DFT results

According to r2SCAN+rVV10, an isolated gold adatom on the (111) surface of platinum subjected to 1.5% tensile biaxial strain (remark: this method missed its lab check on metal adatoms; the slab's magnetism may be an artefact) has an adsorption energy relative to the free atom (negative = bound) of -3.451 eV.